DFT results

r²SCAN+D3(BJ) gives the (10-10) surface of RhPt2Zn in R-3m (7.9 Å film) (remark: doubtful) a spin polarisation near the Fermi level of -8.58 %.
OFR2 predicts that YAlSn2 in P4/mmm, No. 123 has a density of states within about 0.4 eV of the Fermi level of 0.458 states/eV per atom.
PBEsol predicts that LaFe in R-3m, No. 166 has a density of states within about 0.2 eV of the Fermi level of 1.041 states/eV per atom, a mean Fermi velocity of 2.564 10⁵ m/s, a spin polarisation near the Fermi level of 2.00 %, a shear modulus (Hill average) of 8.82 GPa, a Young's modulus (Hill average) of 24.03 GPa and an elastic constant C11 of 95.03 GPa.
HSE12s gives the (100) surface of Nb7Ru in I4/mmm, No. 139 (6.9 Å slab) a density of states within about 0.2 eV of the Fermi level of 0.967 states/eV per atom.
r2SCAN predicts that a Mo-for-Se substitution (Mo_Se) (site 1 of 2) in epsilon-indium monoselenide (1/16 substitution) has a net spin moment of the cell of 4 μB and a largest spin moment on one atom of 3.215 μB.
SevenNet-l3i5 (machine-learned potential) predicts that a neutral Se-on-Te antisite (Se_Te) (next to 2 Mg and 2 Zn) in MgZn3SeTe3 in Cm, No. 8 (32-site supercell, all Δμ = 0 relative to the elemental phases) has a formation energy of -0.57 eV.
revTPSS predicts that Bi2Ge2O7 in C2/m, No. 12 (remark: doubtful: it includes the strain energy of another functional's geometry) has a formation energy of -1.44 eV/atom.
SevenNet-0 (machine-learned potential) gives a neutral Bi vacancy in Ba4BiP in P4/mmm (24-atom cell, from the pure elements) a formation energy of 3.16 eV.
r2SCAN predicts that the (101) surface of Ru4RhAl5 in P4/m, No. 83 (10.8 Å slab) has a mean distance to the nearest neighbour of 2.505 Å, a distance between the film's outermost nuclei of 9.974 Å and a shortest distance between two atoms of 2.431 Å.
PBEsol predicts that RbK2P in Fm-3m, No. 225 has a Poisson's ratio (Hill average) of 0.271, a longitudinal speed of sound in a polycrystal of 3.338 km/s, a transverse speed of sound in a polycrystal of 1.870 km/s and an elastic Debye temperature of 196.8 K.
HSE06 predicts that a Se-for-Br substitution (Se_Br) in Ba2H3Br in P-3m1, No. 164 (1/9 substitution) (remark: doubtful: the k-mesh, or the interpolation on it, may be too coarse) has a computed widest gap near the Fermi level of 2.748 eV, a net spin moment of the cell of 1 μB and a largest spin moment on one atom of 0.041 μB.
MEAM (force field) predicts that the (10-10) surface of Co2Pd in P-62m, No. 189 (11.7 Å slab) has a surface energy of 2.08 J/m2.